Compound & Symmetry & experimental value & Method & Result \\
\hline
TcP3 (011) & Pnma & - & r²SCAN & electron work function 5.0 eV \\
calcium nitride (Ca3N2) & P-3m1 & Ca3N2 (α, anti-bixbyite, Ia-3): band gap 1.55 eV & HSE06 & computed bandgap 2.8 eV \\
MgGa2GeN4 (102) & I-42m & - & r²SCAN & surface energy per unit area 2.0 J/m2 \\
AgAsO3 & C2/m & - & r²SCAN & volumetric mass density 6.29 g/cm^3; atomization energy per atom 3.83 eV/atom \\